| Crystal | System | Functional | Remark | IR intensity per cell with the field normal to the surface [km/mol] |
|---|---|---|---|---|
| Si(100)-(2×1), with one Br on each dimer atom | band of the Si-Br stretch of Br bonded to Si (mixed with the motion of the slab's own bonds; 8 modes per cell), 1.2 nm² cell | DFT-PBEsol | not checked against measurements; less sure, as it couples to atoms that were held | 47 |
| saturated AlN(10-10) with one Al–NH2 bond per topmost Al and one N–H bond per topmost N | band of the rock of NH2 bonded to Al (mixed with the Al-N stretch of NH2 bonded to Al; motion of the slab's own bonds; 4 modes per cell) at the reacting site before the step N-H* + Hf(NEtMe)4 → N-Hf(NEtMe)3* + HNEtMe, 0.9 nm² cell | rev-vdW-DF2 | not checked against measurements; less sure, as it couples to atoms that were held | 62 |
| (101) surface of α-cristobalite SiO2 with 4.9 NH2 groups per nm² | band of the rock of NH2 bonded to Si (mixed with the Si-N stretch of NH2 bonded to Si; motion of the slab's own bonds; 8 modes per cell) at the reacting site before the step N-H* + HfCl4 → N-HfCl3* + HCl, 1.6 nm² cell | DFT-PBEsol | not checked against measurements; one of several forms of this termination | 96 |
| hydroxylated monoclinic HfO2(001), with 7.6 bridging OH per nm² | band of the bend of OH bonded to two Hf (the 2nd highest in wavenumber of 3 such; 4 modes per cell) at the reacting site before the step O-H* + HfCl4 → O-HfCl3* + HCl, 1.1 nm² cell | DFT-PBEsol | not checked against measurements | 5.3 |